Calculated properties

- Ru: the Ru(0001) surface with 1 Cu, 1 O and 1 H added, structure 0dc787: PBEsol E_rel (start = 0) -0.60 eV
- GaAs: GaAs with 3 As added, in charge state −1, structure b91587: PBEsol E_rel (start = 0) -0.86 eV
- Si: the Si(001) surface with 1 N and 3 O added, structure 0ab369: PBEsol E_rel (start = 0) -4.36 eV
- HfO2: monoclinic HfO2 with 3 C and 1 Ti added, and 1 Hf and 1 O removed, in charge state +2, structure 846b5d: r2SCAN E_rel (start = 0) -2.99 eV
- Ge: germanium with 2 C added and 3 Ge removed, structure f0b928: PBEsol E_rel (start = 0) 0.14 eV
- SiO2: α-quartz with 2 C, 1 O and 2 H added, structure 761c0d: PBEsol E_rel (start = 0) -7.21 eV
- GaN: GaN with 1 C, 1 Mg and 1 H added, and 2 Ga removed, in charge state +1, structure 0a5aba: PBEsol E_rel (start = 0) -1.78 eV
- MoS2: monolayer MoS2 with 2 C and 1 O added, and 2 S removed, structure 44f22a: r2SCAN E_rel (start = 0) -0.72 eV
- AlN: AlN with 1 C, 1 Si and 2 H added, and 1 Al and 1 N removed, structure 51c46e: r2SCAN E_rel (start = 0) -0.02 eV
- InSe: monolayer InSe with 2 O added and 1 Se removed, structure 4999e5: PBEsol E_rel (start = 0) -0.75 eV
- SiC: 4H-SiC with 2 N added and 3 C removed, in charge state +2, structure ce7b28: PBEsol E_rel (start = 0) 0.10 eV
- InP: InP with 1 P, 1 Si, 1 Zn and 1 H added, and 2 In removed, structure 4a8391: PBEsol E_rel (start = 0) -0.60 eV